Within optB88-vdW//rev-vdW-DF2, the bond scission of adsorbed H2O that gives OH* and H* on ruthenium (10-11) (remark: not checked against measurements) is found to have an energy of reaction with all species adsorbed separately of -0.76 eV.